| Crystal | Space group | System | Functional | Remark | Result |
|---|---|---|---|---|---|
| the gas-phase dissociative ionization e⁻ + SbCl2(NEt2) → SbCl2⁺ + NEt2 + 2 e⁻ | - | - | PBE0-D3(BJ)//ωB97X-D3(BJ) | not checked against measurements | thermochemical threshold at 0 K 10.61 eV |
| Sn-doped InN (P63mc, 1.39% of In sites substituted, 4.5×10²⁰ cm⁻³) | - | periodic array of neutral dopants, at the undoped r2SCAN lattice, no spin-orbit coupling | LAK on r2SCAN geometries | the same calculation in HSE06 missed its lab check | optical effective mass along the c axis (undoped host, rigid bands, same electron concentration) 0.307 m0; in-plane (⊥ c) electron optical mass for the rigid-band host at equal carrier concentration 0.334 m0 |
| t-ZrO2 | - | gadolinium-for-zirconium substitution | r2SCAN with HSE06 band edges | the host's gap may be too narrow; the carriers probably lie mostly on the host's atoms; this method missed its lab check; 4f levels left out | ε(+1/-1) − Ev 1.36 eV; Ec − ε(+1/-1) 4.35 eV |
| C2 Si1 Ti3 | P6_3/mmc | Pt_i migration | PBEsol on r2SCAN geometries | not checked against measurements | migration energy in the (001) plane 0.22 eV; solution energy at the highest saddle point, relative to bulk Pt 0.36 eV |
| Ga2 O3 | C2/m | β-gallia-type structure, axes b < c < a, β = 104°, in compression along [001], other stresses relaxed | r2SCAN | - | interatomic distance of the most elongated Ga-O neighbor pair at 0% strain in compression 1.941 angstrom; interatomic distance of the most elongated Ga-O neighbor pair at 0.8% strain in compression 1.946 angstrom; interatomic distance of the most elongated Ga-O neighbor pair at 2% strain in compression 1.953 angstrom; interatomic distance of the most elongated Ga-O neighbor pair at 4% strain in compression 1.965 angstrom; interatomic distance of the most elongated Ga-O neighbor pair at 6% strain in compression 1.980 angstrom; interatomic distance of the most elongated Ga-O neighbor pair at 8% strain in compression 1.997 angstrom |
| a-Ga-Zn-O (cation ratio Ga:Zn = 5:1) | - | O atom (bonded to 2 Ga and 1 Zn; 3.57 Å from the defect) at interstitial H (charge -1; as a hydroxyl; nearest metals Ga at 2.3 Å, Zn at 2.4 Å, Ga at 2.6 Å, Ga at 3.1 Å and Zn at 3.2 Å) | LAK on r2SCAN geometries | such values missed their lab check; a learned potential made the glass; metals trap two of the electrons; the sign means little, as η is near 1 | nuclear quadrupole coupling constant C_Q of ¹⁷O 4.39 MHz |
| adsorbate-free Cu (111) facet | - | surface Cu atom (bonded to 9 Cu, and to O of the adsorbate; 0.1 Å above the adsorbate-free surface's top heavy atom; one of 2 alike) beside intact adsorbed Al(OMe)3, coverage 1.14 per nm² | r2SCAN+rVV10 | - | minimum bond distance r_min(Cu–Cu) 2.51 angstrom; maximum bond distance r_max(Cu–Cu) 2.59 angstrom; Cu–O(ads) bond length 2.10 angstrom |
| monoclinic HfO2 | P2_1/c | niobium-for-hafnium substitution complexed with a tin-for-hafnium substitution, charge -2, spin 1/2, about C1 symmetry, nucleus: Nb with 7 O at 1.95 to 2.28 Å, part of the defect and with the most spin | r2SCAN on HSE06 geometries | transition-metal guests' couplings missed their lab check; the orbital term is left out, and may be large; in a test radical the isotropic part was over 25% off the all-electron value | dipolar ⁹³Nb hyperfine coupling T (A∥ = A_iso + 2T) -89.4 MHz |
| amorphous GeO2 network | - | one H2 molecule, at one cell's bottleneck, in a ring of 11 Ge and 11 O atoms, centred 2.15 Å from the nearest atom of the undisturbed glass, closest contact H to O 2.08 Å | PBE0-D3(BJ) on r2SCAN+rVV10 geometries | not checked against measurements; a learned potential made the glass | activation energy for permeation, from the gas phase to the top of the easiest path through the glass 0.52 eV; diffusion barrier (highest point on the lowest-barrier path through the glass, relative to the lowest-energy site) 0.64 eV |
| decomposition of surface-bound AlCl3 to surface-bound AlCl2 and Cl on Al-terminated RuAl(100) bearing an Cl precoverage of 5.6 per nm² | - | 1.07 nm² cell | harmonic transition-state theory on rev-vdW-DF2 | this method missed its lab check on clean surfaces' barriers; the saddle has no imaginary mode on a rigid slab; the search may have missed a lower arrangement of the layer; may be too fast, as any rise to the separated fragments isn't counted | decadic logarithm of the forward rate coefficient in s⁻¹ at 200 °C 7.0; decadic logarithm of the forward rate coefficient in s⁻¹ at 300 °C 8.1; decadic logarithm of the forward rate coefficient in s⁻¹ at 400 °C 8.8 |
| In on Hf's site near the interface of amorphous HfO2 on amorphous In3GaZn2O8 | - | 0.7 Å into the amorphous HfO2 from interface 2, at a site bonded to 8 O, Fermi level at the VBM of amorphous In3GaZn2O8, against tetragonal In and hcp Hf | r2SCAN | one site in one model; includes a wider rearrangement of the stack; not checked against measurements | formation energy of the defect with charge q = +1 7.62 eV |
| bare Ag(111) | - | ordered monolayer of the thiol C12H23F3S (R-SH → RS* + ½ H2, R = 12,12,12-trifluorododecyl), 4.63 molecules per nm², 1 per cell | rev-vdW-DF2 | not checked against measurements; without the metal adatoms that real thiolates bind | reaction energy per molecule relative to the uncoated surface and gas-phase molecules (negative = favorable) -1.69 eV; areal reaction energy ΔE/A (uncoated surface and gas as reference, ΔE < 0 favorable) -7.8 eV/nm² |
| ZnS | F-43m | in shear on (111) along [11-2], other stresses relaxed | r2SCAN | - | effective elastic constant of the slowest sound wave at shear strain γ = 49% 4.3 GPa |
| wurtzite GaN | P63mc | Al on Ga's site next to Mn on Ga's site, charge -1, spin 5/2, about C1 symmetry, nucleus: Ga with 4 N at 1.91 to 1.96 Å, 3.19 Å from the atom with the most spin | PBEsol on HSE06 geometries | the isotropic part lacks core polarization | gallium-69 contact hyperfine constant 11.9 MHz; anisotropic part (A∥ − a_iso)/2 of the ⁶⁹Ga hyperfine interaction 0.63 MHz |
| one additional F atom incorporated in an amorphous W64B20N16 matrix | - | mean over cells | r2SCAN | not checked against measurements; a most stable site has a host atom moved to another place, and a lower one may have been missed; a site's energy may be too low, if the glass itself settled; a cell of the glass isn't fully settled; a learned potential made the glass | ZPE correction to the solution energy at the lowest-energy site, relative to gaseous F2 0.02 eV |
| amorphous phase of In-Ga-Zn-O with 4:1:1 cation stoichiometry | - | In atom (bonded to 5 O; 3.96 Å from the defect) at interstitial H (charge -1; as H on metal; nearest metals Ga at 1.6 Å, Zn at 1.8 Å, In at 2.5 Å, Zn at 2.7 Å and Ga at 3.1 Å) | r2SCAN | not checked against measurements; a learned potential made the glass; usually not the lowest form at this charge; includes a lasting rearrangement of the glass; without the cell's charged background, about 0.2 eV higher per unit of positive charge; with the core hole its sign may differ | initial-state In 1s core-level binding energy shift relative to the In average in the defect-free film 0.14 eV; initial-state In 1s core-level binding energy shift relative to the same atom in the defect-free structure 0.06 eV |
| alpha-Al2O3 | R-3c | C on O's site next to Ge on Al's site, charge 0, spin 1/2, about C1 symmetry, nucleus: O with 3 Al at 1.87 to 1.99 Å and 1 Ge at 2.03 Å, 2.76 Å from the atom with the most spin | HSE06 | - | isotropic ¹⁷O hyperfine constant A_iso -7.15 MHz; ¹⁷O dipolar hyperfine coupling T (A∥ = a_iso + 2T) -3.49 MHz; ¹⁷O quadrupolar coupling constant CQ 2.96 MHz; asymmetry of the EFG tensor 0.37; Voronoi spin population of the atom 0.020 electrons; integrated s spin density inside the atomic PAW sphere 0.001 electrons |
| a-In-Ga-O (cation ratio In:Ga = 1:1) | - | In atom (bonded to 5 O; 3.64 Å from the defect) at an O vacancy with one H 2.4 Å away (charge -1; as H on metal; the missing O was bonded to 1 In and 2 Ga; the metals nearest to the vacant site are Ga at 1.3 Å, In at 1.9 Å, Ga at 2.2 Å, Ga at 3.6 Å and In at 3.6 Å) | HSE06 on r2SCAN geometries | such values missed their lab check, which had only other elements; a learned potential made the glass; metals trap two of the electrons, and in HSE06 such forms are almost never as stable as charge +1 | ¹¹⁵In C_Q -239 MHz |
| the reaction Al(CH3)2Cl2* → Al(CH3)Cl2* + CH3* on Al/Cu-terminated θ-CuAl2(101) | - | - | RPBE//rev-vdW-DF2 | DFT didn't follow the whole path | activation barrier relative to the adsorbed reactant 0.75 eV |
| Sr substituting for Hf at a (011)-oriented head-to-tail 90° domain wall in ferroelectric orthorhombic HfO2 (Pca21) | - | a twin that exchanges b and c, by the operation (a,c,b), charge -2, defect at (0, 0, 0) of the non-polar parent's cell, one defect per 74 Å² of wall | PBEsol on r2SCAN+rVV10 geometries | not checked against measurements; the periodic cell distorts the wall's potential step; the wall slides freely from some places; the wall is held partway through a step, so it depends on the defects' spacing; uncorrected for its images' field, which can attract the wall | defect–domain-wall binding energy (positive = attractive) 0.165 eV |
| an As vacancy near the interface of pseudomorphic In0.5Al0.5As on In0.5Ga0.5As(001) | - | 8.1 Å into the In0.5Al0.5As from interface 2, at a site bonded to 2 Al + 2 In | HSE06 | one site in one model; one charge is only metastable; this method missed its lab check | +1/0 CTL relative to the In0.5Ga0.5As VBM 0.84 eV; (+1/0) charge transition level below the CBM of In0.5Ga0.5As -0.32 eV; +1/0 CTL relative to the In0.5Al0.5As VBM 1.06 eV; (+1/0) charge transition level below the CBM of In0.5Al0.5As 0.27 eV; +1/-1 CTL relative to the In0.5Ga0.5As VBM 0.75 eV; (+1/-1) charge transition level below the CBM of In0.5Ga0.5As -0.23 eV |
| gaseous SeCl(SMe) | - | name: chloro(methanethiolato)selenium | binary-encounter-Bethe (BEB) theory on G0W0 levels//ωB97X-D3(BJ) | not checked against measurements | 10 eV total electron ionisation (EI) cross-section 0.213 Å²; 12 eV total electron ionisation (EI) cross-section 1.09 Å²; 15 eV total electron ionisation (EI) cross-section 3.13 Å²; 20 eV total electron ionisation (EI) cross-section 6.73 Å²; 30 eV total electron ionisation (EI) cross-section 11.4 Å²; 50 eV total electron ionisation (EI) cross-section 14.6 Å² |
| the aqueous reaction H3PO4 + Ga(OH)2(NHGaCl2(H2O))(H2O) → P(O)(OH)2(OGaCl2(H2O)) + Ga(OH)2(NH2)(H2O) | - | undissociated molecules at 1 mol/L in pure water, no explicit solvent | ωB97M-V/SMD//B3LYP-D4 | checked against only a few measurements | reaction Gibbs energy ΔrG at 25 °C -31.1 kJ mol⁻¹; ΔrE (electronic) -26.9 kJ mol⁻¹ |
| product complex of the gas-phase ligand exchange Ti(CH3)CpCl2 + Al(CH3)3 → Ti(CH3)2CpCl + Al(CH3)2Cl | - | singlet | PBE0-D3(BJ)//ωB97X-D3(BJ) | not checked against measurements | ΔH_298 with respect to the isolated reactants -62.0 kJ mol⁻¹ |
| amorphous phase of In-Ga-Zn-O with 3:2:1 cation stoichiometry | - | O atom (bonded to 3 In and 1 Ga; 3.65 Å from the defect) at an O vacancy (charge 0; the missing O was bonded to 3 In and 1 Ga; nearest metals In at 1.9 Å, In at 2.1 Å, In at 2.4 Å, Ga at 2.4 Å and Ga at 3.7 Å) | r2SCAN | such values missed their lab check; a learned potential made the glass; it may ionize in a larger cell | nuclear quadrupole coupling constant C_Q of ¹⁷O 5.42 MHz; asymmetry ηQ of the quadrupole coupling tensor 0.39 |
| the second intermediate in the aqueous cleavage of the Si-Ge bond of Si(OH)2-Ge on an edge of a ten-atom cage cut from silicon and capped with H, as on a (100) face, with Si elsewhere (a cluster model of SiGe) by F⁻ | - | 3 further explicit waters, etchant at 1 mol/L, associative path; at this point: with the bond broken and a new group on the center | ωB97M-V/SMD//B3LYP-D4 | - | charge of the central Si in Knizia's intrinsic atomic orbital scheme 1.62 e; intrinsic atomic orbital (IAO) charge of the departing germanium -0.48 e; Wiberg bond order of the new Si–F bond 0.60 |
| fluorinated (-111)-oriented slab of monoclinic ZrO2 with 18.0 × 10¹⁴ fluorine atoms per cm² | - | reaction Zr* + 4 F* + Hhfac(g) → Zr vacancy + ZrF3(hfac)(g) + HF(g) at a top Zr atom (originally bonded to 6 F; already out on the surface, 6.4 Å from its lattice site), in a rebuilt form of the surface, 1.33 nm² cell | ωB97M-V//r2SCAN+rVV10 | r2SCAN+rVV10 missed its lab check on which materials etch; the surface has many rebuilt forms, and lower ones may exist; the surface is metastable, as it has a lower form | overall reaction energy per atom removed 2.41 eV |
| Al(CH3)2Cl on Al/Sc-terminated Al3Sc(111) with 5.2 preadsorbed I atoms/nm² | - | 1.16 nm² cell | RPBE//rev-vdW-DF2 | the same calculation in rev-vdW-DF2 missed its lab check on clean surfaces; the layer rearranges into a higher form than its reference, and a lower one may exist; an adsorbed state may be short-lived | ΔE_ads relative to the clean surface (positive = weaker adsorption) 0.70 eV |
| 2×1-reconstructed clean Ge(001) | - | reaction PH3(g) → PH2* + H* (dissociative adsorption; PH2 goes to the B atom and H to the Ge atom) at the two atoms of one dimer (bare Ge and bare B), 2.56 nm² cell | r2SCAN+rVV10 | not checked against measurements | reactant adsorption energy (negative if bound) -1.39 eV; overall reaction energy, from the separated reactants to the product -1.52 eV; E_rxn at the most stable site found (product vs. separated reactants) -1.79 eV |
| the reaction RuOF4* → RuF4* + O* on Ru(0001) precovered with 11.8 H per nm² | - | 1.02 nm² cell | harmonic transition-state theory on rev-vdW-DF2 | this method missed its lab check on clean surfaces' barriers; may be too fast, as any rise to the separated fragments isn't counted | decadic logarithm of the forward rate coefficient in s⁻¹ at 200 °C 9.6; decadic logarithm of the forward rate coefficient in s⁻¹ at 300 °C 10.3; decadic logarithm of the forward rate coefficient in s⁻¹ at 400 °C 10.7; log10 of the reactive sticking probability at 300 °C, assuming no blocking by the layer 0.0 |
| NiAl (110) surface, no adsorbates | - | etch step CH3Cl(g) → CH3 (on 1 Al) + Cl (on 1 Al and 2 Ni) (CH3Cl breaking its C-Cl bond), 0.92 nm² cell | r2SCAN+rVV10 | - | zero-point energy contribution to the activation energy from the adsorbed state -0.10 eV; ZPVE correction to the saddle-point energy relative to isolated reactants -0.08 eV; ZPVE correction to the adsorption energy before reaction 0.02 eV; ΔZPE of reaction (separated reactants → product) -0.05 eV |
| N2 O1 Si2 | Cmc2_1 | boron-for-silicon substitution complexed with a fluorine-for-oxygen substitution, charge -1, spin 1/2, about C1 symmetry, nucleus: Si with 1 F at 1.69 Å and 3 N at 1.79 to 1.91 Å, with the most spin | r2SCAN on HSE06 geometries | this charge is never the stable one | Voronoi spin population of the atom 0.546 electrons |